First-principles data

formula  space group  case  theory  remark  ⁶⁹Ga isotropic hyperfine coupling [MHz]  b(⁶⁹Ga) (axial hf term, A∥ = a + 2b) [MHz]
wurtzite GaN  -  defect pair of Li on the Ga site and Sc on the Ga site, charge 0, spin 1, about Cs symmetry, nucleus: Ga with 4 N at 1.89 to 1.97 Å, 3.29 Å from the atom with the most spin, mean of 2 alike  DD-PBE0 on HSE06 geometries  the isotropic part lacks core polarization  -10.2  0.44
β-Ga2O3  C2/m  defect pair of Al on the Ga site and Zn on the Ga site, charge 0, spin 1/2, on the Ga site with 4 O at a mean 1.84 Å and the Ga site with 6 O at a mean 2.00 Å, about C1 symmetry, nucleus: Ga with 4 O at 1.83 to 1.86 Å, 3.22 Å from the atom with the most spin  r²SCAN on HSE06 geometries  the isotropic part lacks core polarization; in a test radical the isotropic part was over 25% off the all-electron value  -27.7  0.73